We ran r2SCAN+rVV10 on the band of the Si-O stretch of O bonded to Hf and Si (the lower in wavenumber of 2 such; one mode per cell) at the reacting site after the step (O)2Hf(NEtMe)2* + H2O → (O)2Hf(NEtMe)(OH)* + HNEtMe (earlier: Hf(NEtMe)4 binds at O-H and loses NEtMe as HNEtMe, then the grafted group loses NEtMe as HNEtMe to another O-H) on amorphous SiO2 with a surface OH density of 4.1 nm⁻² (cell covering 1.5 square nanometres) (remark: such values missed their lab check in r2SCAN+rVV10; one small patch, and a learned potential made the glass; the product may have lower forms) and found that its wave number (harmonic) is 989 cm⁻¹ and its harmonic band position after H → D exchange is 987 cm⁻¹.